Relaxed structures from a DFT study of Rh on Ga's site in GaAs (F-43m)

They can include metastable forms and reference structures, such as a clean host or a free molecule. Learned potentials proposed many of the starting structures, and made any amorphous part.

A periodic cell (As108Ga107Rh, charge -1, net moment 3 μB), relaxed in HSE06:
216
Lattice="0 0 -17.0037 17.0042 0 0 0 -17.0043 0" pbc="T T T"
Ga 2.823 -14.182 -16.981
Ga 14.181 -2.823 -16.981
Rh 0.005 -0.005 -16.999
As 1.4 -15.601 -15.604
As 7.082 -15.588 -15.588
As 12.764 -15.588 -15.588
As 9.921 -12.754 -15.587
As 15.588 -12.764 -15.588
As 4.256 -12.747 -15.587
As 1.416 -9.921 -15.588
As 7.087 -9.917 -15.586
As 12.754 -9.921 -15.587
As 4.249 -7.083 -15.587
As 9.917 -7.087 -15.586
As 15.588 -7.082 -15.588
As 12.747 -4.256 -15.587
As 1.414 -4.238 -15.59
As 7.083 -4.249 -15.587
As 4.238 -1.414 -15.59
As 9.921 -1.416 -15.588
As 15.601 -1.4 -15.604
Ga 2.821 -16.979 -14.183
Ga 0.023 -14.181 -14.181
Ga 5.666 -14.169 -14.168
Ga 11.344 -14.177 -14.177
Ga 2.835 -11.337 -14.169
Ga 8.504 -11.338 -14.171
Ga 14.177 -11.344 -14.177
Ga 0 -8.502 -14.172
Ga 5.666 -8.5 -14.171
Ga 11.338 -8.504 -14.171
Ga 2.826 -5.659 -14.178
Ga 8.5 -5.666 -14.171
Ga 14.169 -5.666 -14.168
Ga 5.659 -2.826 -14.178
Ga 11.337 -2.835 -14.169
Ga 16.979 -2.821 -14.183
Ga 8.502 0 -14.172
Ga 14.182 -0.023 -14.181
As 9.92 -15.587 -12.754
As 15.588 -15.588 -12.764
As 7.086 -12.752 -12.752
As 12.755 -12.755 -12.755
As 4.251 -9.917 -12.752
As 9.92 -9.92 -12.753
As 15.587 -9.92 -12.754
As 1.417 -7.083 -12.755
As 7.084 -7.084 -12.753
As 12.752 -7.086 -12.752
As 9.917 -4.251 -12.752
As 4.248 -4.248 -12.756
As 1.414 -1.414 -12.766
As 7.083 -1.417 -12.755
As 4.256 -15.587 -12.748
As 1.417 -12.747 -12.748
As 15.587 -4.256 -12.748
As 12.747 -1.417 -12.748
Ga 5.67 -17.001 -11.334
Ga 2.835 -14.169 -11.338
Ga 8.504 -14.171 -11.337
Ga 14.177 -14.177 -11.344
Ga 0.001 -11.334 -11.334
Ga 5.668 -11.336 -11.336
Ga 11.339 -11.339 -11.338
Ga 2.833 -8.5 -11.338
Ga 8.502 -8.502 -11.337
Ga 14.171 -8.504 -11.337
Ga 5.665 -5.665 -11.339
Ga 11.336 -5.668 -11.336
Ga 17.001 -5.67 -11.334
Ga 2.826 -2.826 -11.345
Ga 8.5 -2.833 -11.338
Ga 14.169 -2.835 -11.338
Ga 0 0 -11.347
Ga 11.335 -0.002 -11.334
As 1.416 -15.588 -9.922
As 7.087 -15.586 -9.917
As 12.754 -15.587 -9.92
As 4.252 -12.752 -9.918
As 9.92 -12.753 -9.919
As 15.587 -12.754 -9.92
As 1.418 -9.917 -9.917
As 7.085 -9.919 -9.919
As 12.753 -9.92 -9.919
As 4.251 -7.084 -9.92
As 9.919 -7.085 -9.919
As 15.586 -7.087 -9.917
As 7.084 -4.251 -9.92
As 12.752 -4.252 -9.918
As 1.417 -4.249 -9.921
As 4.249 -1.417 -9.921
As 9.917 -1.418 -9.917
As 15.588 -1.416 -9.922
Ga 0 -14.173 -8.501
Ga 5.667 -14.171 -8.5
Ga 11.338 -14.171 -8.502
Ga 2.833 -11.338 -8.5
Ga 8.502 -11.337 -8.502
Ga 14.171 -11.338 -8.502
Ga -0.001 -8.503 -8.501
Ga 5.667 -8.502 -8.502
Ga 11.337 -8.502 -8.502
Ga 2.833 -5.666 -8.504
Ga 8.502 -5.667 -8.502
Ga 14.171 -5.667 -8.501
Ga 0 -2.832 -8.502
Ga 5.666 -2.833 -8.504
Ga 11.338 -2.833 -8.5
Ga 2.832 0 -8.502
Ga 8.503 0.001 -8.501
Ga 14.173 0 -8.501
As 4.25 -15.587 -7.084
As 9.918 -15.587 -7.086
As 15.588 -15.588 -7.082
As 1.417 -12.754 -7.084
As 7.085 -12.753 -7.084
As 12.753 -12.753 -7.085
As 4.251 -9.92 -7.084
As 9.919 -9.919 -7.085
As 15.587 -9.918 -7.086
As 1.418 -7.087 -7.087
As 7.085 -7.085 -7.085
As 12.753 -7.085 -7.084
As 4.251 -4.251 -7.087
As 9.92 -4.251 -7.084
As 15.587 -4.25 -7.084
As 1.416 -1.416 -7.083
As 7.087 -1.418 -7.087
As 12.754 -1.417 -7.084
Ga 11.336 -17.002 -5.668
Ga 2.827 -14.177 -5.66
Ga 8.502 -14.171 -5.666
Ga 14.17 -14.17 -5.664
Ga 5.666 -11.339 -5.665
Ga 11.337 -11.337 -5.667
Ga 17.002 -11.336 -5.668
Ga 2.833 -8.504 -5.666
Ga 8.502 -8.502 -5.667
Ga 14.171 -8.502 -5.666
Ga 0.002 -5.67 -5.67
Ga 5.668 -5.668 -5.668
Ga 11.339 -5.666 -5.665
Ga 2.835 -2.835 -5.667
Ga 8.504 -2.833 -5.666
Ga 14.177 -2.827 -5.66
Ga 0.001 -0.001 -5.656
Ga 5.67 -0.002 -5.67
As 12.75 -15.589 -4.254
As 9.919 -12.753 -4.251
As 15.589 -12.75 -4.254
As 1.417 -9.921 -4.25
As 7.085 -9.92 -4.251
As 12.753 -9.919 -4.251
As 4.252 -7.086 -4.252
As 9.92 -7.085 -4.251
As 1.417 -4.256 -4.257
As 7.086 -4.252 -4.252
As 4.256 -1.417 -4.257
As 1.416 -15.588 -4.24
As 7.084 -15.587 -4.25
As 4.249 -12.755 -4.249
As 15.587 -7.084 -4.25
As 12.755 -4.249 -4.249
As 9.921 -1.417 -4.25
As 15.588 -1.416 -4.24
Ga 14.185 -16.98 -2.819
Ga 5.66 -14.177 -2.827
Ga 11.34 -14.17 -2.834
Ga 16.98 -14.185 -2.819
Ga 2.827 -11.344 -2.827
Ga 8.502 -11.338 -2.833
Ga 14.17 -11.34 -2.834
Ga 0 -8.503 -2.832
Ga 5.667 -8.504 -2.833
Ga 11.338 -8.502 -2.833
Ga 2.835 -5.666 -2.835
Ga 8.504 -5.667 -2.833
Ga 14.177 -5.66 -2.827
Ga 0.023 -2.823 -2.823
Ga 5.666 -2.835 -2.835
Ga 11.344 -2.827 -2.827
Ga 2.823 -0.023 -2.823
Ga 8.503 0 -2.832
As 4.24 -15.588 -1.416
As 9.922 -15.588 -1.416
As 15.61 -15.61 -1.394
As 1.416 -12.764 -1.416
As 7.084 -12.754 -1.417
As 12.75 -12.75 -1.415
As 4.25 -9.92 -1.417
As 9.918 -9.918 -1.417
As 15.588 -9.922 -1.416
As 1.416 -7.082 -1.417
As 7.087 -7.087 -1.418
As 12.754 -7.084 -1.417
As 4.256 -4.256 -1.417
As 9.92 -4.25 -1.417
As 15.588 -4.24 -1.416
As 1.4 -1.4 -1.403
As 7.082 -1.416 -1.417
As 12.764 -1.416 -1.416
Ga 8.503 -14.173 0
Ga 14.185 -14.185 -0.024
Ga 0.001 -11.348 0.001
Ga 5.67 -11.335 0.002
Ga 11.336 -11.336 -0.002
Ga 2.832 -8.502 0
Ga 8.503 -8.503 -0.001
Ga 14.173 -8.503 0
Ga 0 -5.657 0
Ga 5.67 -5.67 -0.003
Ga 11.334 -5.67 0.001
Ga 2.821 -2.821 -0.026
Ga 8.502 -2.832 0
Ga 5.657 0 0
Ga 11.348 -0.001 0.001

A periodic cell (As108Ga107Rh, net moment 2 μB), relaxed in HSE06:
216
Lattice="0 0 -17.0037 17.0042 0 0 0 -17.0043 0" pbc="T T T"
Ga 11.337 -17.001 -17
Ga 0.006 -5.656 -16.998
Ga 11.35 -5.656 -17.002
Ga 8.504 -2.835 -17.002
Ga 14.201 -2.785 -16.992
As 1.371 -15.699 -15.634
As 7.087 -15.588 -15.588
As 12.751 -15.584 -15.584
As 4.222 -12.786 -15.597
As 15.579 -12.766 -15.597
As 9.918 -12.75 -15.587
As 1.413 -9.923 -15.591
As 7.074 -9.927 -15.59
As 12.756 -9.92 -15.588
As 4.247 -7.084 -15.587
As 9.926 -7.083 -15.588
As 15.59 -7.08 -15.588
As 7.09 -4.257 -15.586
As 1.418 -4.233 -15.586
As 12.772 -4.228 -15.584
As 4.267 -1.427 -15.583
As 9.919 -1.417 -15.586
As 15.619 -1.347 -15.543
Ga 5.662 -14.178 -14.176
Ga 11.334 -14.168 -14.171
Ga 16.977 -14.22 -14.203
Ga 2.824 -11.35 -14.18
Ga 8.497 -11.337 -14.172
Ga 14.172 -11.343 -14.173
Ga 0 -8.502 -14.172
Ga 5.661 -8.507 -14.172
Ga 11.339 -8.504 -14.171
Ga 2.831 -5.661 -14.173
Ga 8.504 -5.675 -14.169
Ga 14.174 -5.665 -14.168
Ga 5.678 -2.842 -14.164
Ga 11.333 -2.835 -14.166
Ga 17 -2.826 -14.158
Ga 2.834 -0.032 -14.17
Ga 8.503 -0.001 -14.168
Ga 14.141 -16.999 -14.141
As 4.243 -15.593 -12.761
As 9.917 -15.586 -12.752
As 1.406 -12.786 -12.782
As 7.077 -12.756 -12.758
As 12.751 -12.753 -12.753
As 4.243 -9.93 -12.761
As 9.916 -9.92 -12.756
As 15.587 -9.922 -12.758
As 1.417 -7.084 -12.756
As 7.082 -7.091 -12.755
As 12.754 -7.084 -12.755
As 4.253 -4.254 -12.751
As 9.918 -4.256 -12.752
As 7.089 -1.419 -12.75
As 15.574 -15.592 -12.739
As 15.586 -4.254 -12.745
As 1.42 -1.427 -12.737
As 12.735 -1.424 -12.734
Ga 17 -11.352 -11.352
Ga 11.327 -17.001 -11.325
Ga 2.828 -14.178 -11.342
Ga 8.497 -14.171 -11.339
Ga 14.165 -14.164 -11.328
Ga 5.664 -11.339 -11.34
Ga 11.334 -11.335 -11.337
Ga 2.831 -8.507 -11.343
Ga 8.501 -8.504 -11.336
Ga 14.172 -8.503 -11.337
Ga 0.001 -5.671 -11.333
Ga 5.668 -5.673 -11.336
Ga 11.338 -5.67 -11.334
Ga 2.839 -2.842 -11.326
Ga 8.504 -2.837 -11.333
Ga 14.17 -2.837 -11.33
Ga 0 -0.003 -11.331
Ga 5.664 -0.006 -11.339
As 1.416 -15.588 -9.917
As 7.08 -15.588 -9.924
As 12.75 -15.586 -9.914
As 4.245 -12.756 -9.927
As 9.915 -12.753 -9.922
As 15.586 -12.75 -9.916
As 1.413 -9.927 -9.93
As 7.082 -9.921 -9.922
As 12.751 -9.917 -9.921
As 4.249 -7.091 -9.922
As 9.918 -7.086 -9.919
As 15.587 -7.087 -9.918
As 1.417 -4.256 -9.914
As 7.085 -4.255 -9.919
As 12.753 -4.253 -9.914
As 4.253 -1.419 -9.915
As 9.917 -1.419 -9.913
As 15.586 -1.418 -9.915
Ga 8.5 -17.002 -8.504
Ga 0 -14.169 -8.5
Ga 5.665 -14.171 -8.507
Ga 11.333 -14.167 -8.502
Ga 2.832 -11.337 -8.507
Ga 8.501 -11.336 -8.503
Ga 14.17 -11.33 -8.501
Ga -0.001 -8.504 -8.503
Ga 5.667 -8.504 -8.503
Ga 11.336 -8.501 -8.501
Ga 2.835 -5.674 -8.5
Ga 8.504 -5.669 -8.5
Ga 14.173 -5.669 -8.497
Ga 0.002 -2.835 -8.499
Ga 5.671 -2.837 -8.5
Ga 11.339 -2.834 -8.496
Ga 2.835 -0.001 -8.501
Ga 14.171 0.001 -8.499
As 4.252 -15.586 -7.087
As 9.917 -15.585 -7.087
As 15.587 -15.585 -7.084
As 7.082 -12.753 -7.089
As 1.416 -12.75 -7.086
As 12.751 -12.748 -7.087
As 4.248 -9.92 -7.088
As 9.918 -9.918 -7.086
As 15.587 -9.914 -7.083
As 1.416 -7.083 -7.078
As 7.085 -7.086 -7.086
As 12.754 -7.084 -7.082
As 4.252 -4.256 -7.086
As 9.921 -4.251 -7.083
As 15.589 -4.249 -7.08
As 1.418 -1.417 -7.085
As 7.091 -1.419 -7.087
As 12.756 -1.415 -7.081
Ga 0.004 -17 -5.667
Ga 5.679 -17 -5.677
Ga 11.335 -17.001 -5.669
Ga 2.833 -14.168 -5.67
Ga 8.502 -14.167 -5.671
Ga 14.168 -14.165 -5.671
Ga -0.001 -11.333 -5.669
Ga 5.667 -11.335 -5.67
Ga 11.337 -11.331 -5.667
Ga 2.833 -8.504 -5.665
Ga 8.503 -8.501 -5.668
Ga 14.173 -8.495 -5.662
Ga 0.002 -5.656 -5.654
Ga 5.67 -5.67 -5.666
Ga 11.34 -5.665 -5.664
Ga 2.837 -2.834 -5.671
Ga 8.507 -2.834 -5.665
Ga 14.176 -2.829 -5.661
As 1.419 -15.583 -4.253
As 7.09 -15.586 -4.254
As 12.749 -15.578 -4.255
As 4.251 -12.753 -4.253
As 9.916 -12.748 -4.253
As 15.584 -12.749 -4.257
As 7.083 -9.917 -4.253
As 9.922 -7.084 -4.25
As 7.09 -4.253 -4.251
As 4.27 -1.424 -4.269
As 1.416 -9.92 -4.248
As 12.755 -9.914 -4.249
As 4.249 -7.084 -4.25
As 15.59 -7.076 -4.242
As 1.42 -4.228 -4.231
As 12.758 -4.246 -4.246
As 9.923 -1.415 -4.248
As 15.589 -1.404 -4.244
Ga 2.863 -16.999 -2.863
Ga 14.172 -16.985 -2.832
Ga 5.677 -14.164 -2.839
Ga 11.333 -14.165 -2.836
Ga 16.986 -14.182 -2.838
Ga 2.831 -11.343 -2.833
Ga 8.504 -11.33 -2.834
Ga 14.169 -11.337 -2.835
Ga 0.001 -8.501 -2.829
Ga 5.666 -8.503 -2.833
Ga 11.342 -8.495 -2.831
Ga 2.835 -5.664 -2.83
Ga 8.506 -5.669 -2.831
Ga 14.181 -5.65 -2.823
Ga 0.011 -2.784 -2.802
Ga 5.674 -2.837 -2.834
Ga 11.343 -2.829 -2.828
Ga 8.505 0.001 -2.833
As 4.266 -15.592 -1.43
As 9.92 -15.585 -1.417
As 15.61 -15.605 -1.394
As 1.407 -12.766 -1.425
As 7.088 -12.75 -1.418
As 12.747 -12.749 -1.42
As 4.246 -9.921 -1.417
As 9.921 -9.914 -1.417
As 15.588 -9.921 -1.416
As 1.416 -7.08 -1.414
As 7.086 -7.087 -1.417
As 12.762 -7.076 -1.414
As 4.259 -4.254 -1.418
As 9.924 -4.249 -1.415
As 15.6 -4.224 -1.404
As 7.089 -1.418 -1.418
As 12.76 -1.404 -1.415
As 1.462 -1.346 -1.385
Ga 2.801 -14.22 -0.027
Ga 8.504 -14.169 0
Ga 14.166 -14.182 -0.018
Ga 5.652 -11.352 -0.004
Ga -0.001 -11.346 -0.001
Ga 11.335 -11.333 -0.001
Ga 2.831 -8.502 0.001
Ga 8.501 -8.504 -0.001
Ga 14.175 -8.501 0.001
Ga 5.671 -5.671 0.002
Ga 2.846 -2.826 -0.004
Ga 5.673 -0.003 0
Rh 16.987 -0.04 -0.018

A periodic cell (As108Ga107Rh, charge +2), relaxed in HSE06:
216
Lattice="0 0 -17.0037 17.0042 0 0 0 -17.0043 0" pbc="T T T"
Ga 14.172 -14.173 -16.957
Ga 11.346 -11.346 -16.997
Ga 5.662 -5.662 -16.997
Ga 2.835 -2.835 -16.969
Rh 0.022 -0.02 -16.982
As 1.371 -15.616 -15.633
As 7.089 -15.587 -15.586
As 12.736 -15.587 -15.584
As 4.241 -12.763 -15.58
As 9.917 -12.753 -15.588
As 15.587 -12.736 -15.584
As 1.418 -9.914 -15.586
As 7.08 -9.923 -15.586
As 12.752 -9.917 -15.588
As 4.251 -7.085 -15.587
As 9.923 -7.081 -15.586
As 15.587 -7.089 -15.586
As 1.416 -4.262 -15.587
As 7.085 -4.251 -15.587
As 12.763 -4.241 -15.58
As 4.262 -1.417 -15.587
As 9.914 -1.418 -15.586
As 15.617 -1.369 -15.636
Ga 14.159 -16.96 -14.161
Ga 5.672 -14.174 -14.173
Ga 11.322 -14.157 -14.157
Ga 16.96 -14.158 -14.16
Ga 2.831 -11.33 -14.172
Ga 8.501 -11.335 -14.169
Ga 14.157 -11.323 -14.157
Ga 0.001 -8.501 -14.167
Ga 5.669 -8.502 -14.169
Ga 11.335 -8.501 -14.169
Ga 2.844 -5.677 -14.16
Ga 8.502 -5.669 -14.169
Ga 14.174 -5.672 -14.173
Ga 0.035 -2.835 -14.169
Ga 5.677 -2.844 -14.16
Ga 11.33 -2.832 -14.172
Ga 2.836 -0.035 -14.168
Ga 8.501 -0.001 -14.167
As 4.237 -15.582 -12.766
As 9.916 -15.588 -12.752
As 1.424 -12.763 -12.763
As 7.083 -12.754 -12.753
As 4.251 -9.919 -12.753
As 9.918 -9.918 -12.752
As 15.588 -9.916 -12.752
As 1.417 -7.085 -12.753
As 7.086 -7.086 -12.753
As 12.754 -7.083 -12.753
As 4.253 -4.253 -12.751
As 9.919 -4.25 -12.754
As 15.582 -4.237 -12.767
As 7.085 -1.417 -12.753
As 12.763 -1.424 -12.764
As 15.587 -15.586 -12.737
As 12.751 -12.751 -12.75
As 1.417 -1.417 -12.742
Ga 11.341 -16.994 -11.339
Ga 2.831 -14.174 -11.332
Ga 8.5 -14.169 -11.332
Ga 14.158 -14.159 -11.323
Ga 5.668 -11.335 -11.336
Ga 11.332 -11.332 -11.33
Ga 16.994 -11.34 -11.339
Ga 2.835 -8.502 -11.335
Ga 8.502 -8.502 -11.335
Ga 14.169 -8.5 -11.332
Ga 0.006 -5.662 -11.342
Ga 5.672 -5.672 -11.332
Ga 11.335 -5.668 -11.336
Ga 2.844 -2.844 -11.327
Ga 8.502 -2.835 -11.335
Ga 14.174 -2.831 -11.332
Ga 0.001 -0.001 -11.321
Ga 5.662 -0.007 -11.342
As 1.418 -15.587 -9.915
As 7.08 -15.59 -9.924
As 12.753 -15.588 -9.916
As 4.25 -12.754 -9.921
As 9.919 -12.755 -9.916
As 15.588 -12.753 -9.916
As 1.418 -9.923 -9.924
As 7.085 -9.919 -9.919
As 12.754 -9.919 -9.916
As 4.251 -7.086 -9.918
As 9.919 -7.085 -9.919
As 15.59 -7.08 -9.924
As 1.417 -4.251 -9.919
As 7.086 -4.251 -9.918
As 12.754 -4.25 -9.921
As 4.251 -1.417 -9.919
As 9.923 -1.418 -9.924
As 15.587 -1.418 -9.916
Ga 8.504 -17 -8.5
Ga 0.001 -14.17 -8.502
Ga 5.672 -14.169 -8.504
Ga 11.335 -14.169 -8.497
Ga 2.835 -11.335 -8.503
Ga 8.503 -11.335 -8.501
Ga 14.169 -11.335 -8.497
Ga 5.669 -8.502 -8.502
Ga 11.334 -8.503 -8.501
Ga 17 -8.504 -8.5
Ga 2.835 -5.669 -8.502
Ga 8.502 -5.669 -8.502
Ga 14.169 -5.672 -8.504
Ga 0.001 -2.837 -8.503
Ga 5.669 -2.835 -8.502
Ga 11.335 -2.835 -8.503
Ga 2.836 -0.001 -8.503
Ga 14.17 -0.001 -8.502
As 4.252 -15.588 -7.088
As 9.927 -15.59 -7.077
As 15.586 -15.587 -7.089
As 1.416 -12.753 -7.087
As 7.087 -12.755 -7.086
As 12.756 -12.756 -7.08
As 4.251 -9.918 -7.086
As 9.92 -9.92 -7.084
As 15.59 -9.927 -7.077
As 1.418 -7.08 -7.081
As 7.085 -7.085 -7.085
As 12.754 -7.088 -7.086
As 4.25 -4.25 -7.085
As 9.918 -4.251 -7.086
As 15.588 -4.252 -7.088
As 1.418 -1.418 -7.09
As 7.08 -1.418 -7.081
As 12.753 -1.416 -7.087
Ga 5.665 -16.994 -5.664
Ga 2.846 -14.157 -5.682
Ga 8.507 -14.17 -5.669
Ga 14.175 -14.175 -5.667
Ga 0.006 -11.346 -5.658
Ga 5.674 -11.332 -5.672
Ga 11.337 -11.337 -5.667
Ga 2.835 -8.501 -5.669
Ga 8.503 -8.503 -5.67
Ga 14.169 -8.507 -5.669
Ga 5.668 -5.668 -5.669
Ga 11.332 -5.674 -5.672
Ga 16.994 -5.665 -5.664
Ga 2.831 -2.832 -5.674
Ga 8.501 -2.835 -5.669
Ga 14.157 -2.847 -5.682
Ga 0 -0.001 -5.685
Ga 11.346 -0.007 -5.658
As 1.42 -15.587 -4.268
As 7.088 -15.588 -4.252
As 4.254 -12.751 -4.253
As 1.416 -9.917 -4.252
As 4.25 -7.083 -4.25
As 15.588 -7.088 -4.252
As 7.083 -4.25 -4.25
As 12.751 -4.254 -4.254
As 9.917 -1.416 -4.252
As 15.587 -1.42 -4.268
As 12.774 -15.586 -4.23
As 9.924 -12.756 -4.248
As 15.586 -12.774 -4.23
As 7.087 -9.919 -4.25
As 12.756 -9.925 -4.249
As 9.918 -7.088 -4.25
As 1.423 -4.241 -4.241
As 4.24 -1.424 -4.241
Ga 2.843 -16.96 -2.846
Ga 0.047 -14.173 -2.832
Ga 5.681 -14.159 -2.846
Ga 11.337 -14.175 -2.829
Ga 2.846 -11.323 -2.847
Ga 8.507 -11.335 -2.835
Ga 14.175 -11.337 -2.829
Ga 0.001 -8.503 -2.835
Ga 5.672 -8.5 -2.835
Ga 11.335 -8.507 -2.835
Ga 2.831 -5.672 -2.83
Ga 8.5 -5.672 -2.835
Ga 14.158 -5.682 -2.846
Ga 5.672 -2.831 -2.83
Ga 11.322 -2.847 -2.847
Ga 16.96 -2.844 -2.846
Ga 8.502 -0.001 -2.834
Ga 14.172 -0.047 -2.832
As 4.267 -15.587 -1.418
As 9.915 -15.587 -1.418
As 7.088 -12.753 -1.416
As 12.774 -12.774 -1.418
As 1.42 -12.736 -1.418
As 4.252 -9.916 -1.416
As 9.927 -9.927 -1.414
As 15.586 -9.916 -1.418
As 1.418 -7.089 -1.417
As 7.08 -7.08 -1.414
As 12.752 -7.088 -1.416
As 9.916 -4.252 -1.416
As 15.586 -4.267 -1.418
As 4.237 -4.237 -1.422
As 1.368 -1.369 -1.387
As 7.089 -1.418 -1.417
As 12.736 -1.42 -1.418
As 15.661 -15.663 -1.343
Ga 2.844 -14.158 -0.044
Ga 8.503 -14.17 0.001
Ga 0 -11.32 0
Ga 5.665 -11.34 -0.01
Ga 2.836 -8.501 0.001
Ga 8.504 -8.504 -0.004
Ga 14.17 -8.503 0.001
Ga 0.001 -5.683 0.001
Ga 11.34 -5.665 -0.01
Ga 8.501 -2.837 0.001
Ga 14.158 -2.844 -0.045
Ga 5.683 -0.001 0.001
Ga 11.319 0 0
